Formula  Symmetry  Theory  Exciton Bohr radius (Wannier-Mott model) [Å]  Wannier–Mott exciton Rydberg energy Ry* [eV]
Al3PS3  Cm  the Wannier-Mott model (on r2SCAN's masses and permittivity)  12.4  0.105
orthorhombic KNaTe  No. 62  the Wannier-Mott model (on r2SCAN's masses and permittivity)  11.9  0.149
cubic Mg3AsCl3  No. 221  the Wannier-Mott model (on r2SCAN's masses and permittivity)  11.0  0.156
orthorhombic BiSBr  No. 62  the Wannier-Mott model (on r2SCAN's masses and permittivity)  12.8  0.071
orthorhombic Zn2NF  No. 19  the Wannier-Mott model (on r2SCAN's masses and permittivity)  8.5  0.206
monoclinic NaSb  No. 14  the Wannier-Mott model (on r2SCAN's masses and permittivity)  26.8  0.025
RbCu3Te2  C2/m  the Wannier-Mott model (on r2SCAN's masses and permittivity)  35.4  0.025
Zn5O4Cl2  P-4m2  the Wannier-Mott model (on r2SCAN's masses and permittivity)  8.4  0.222
hexagonal KSnAs  No. 186  the Wannier-Mott model (on r2SCAN's masses and permittivity)  54.9  0.015
rhombohedral Ba2PI  No. 166  the Wannier-Mott model (on r2SCAN's masses and permittivity)  7.3  0.191
rhombohedral CsSbSe2  No. 166  the Wannier-Mott model (on r2SCAN's masses and permittivity)  18.8  0.043
rhombohedral Li7Zn6BeN7  No. 146  the Wannier-Mott model (on r2SCAN's masses and permittivity)  23.7  0.051
PbCl2-type BaBrCl  -  the Wannier-Mott model (on r2SCAN's masses and permittivity)  4.5  0.478
hexagonal MoAsTe  No. 194  the Wannier-Mott model (on r2SCAN's masses and permittivity)  22.2  0.019
rhombohedral Sb2Se3  R-3m  the Wannier-Mott model (on r2SCAN's masses and permittivity)  180.8  0.002
BaPtCl6  R-3m  the Wannier-Mott model (on r2SCAN's masses and permittivity)  5.7  0.290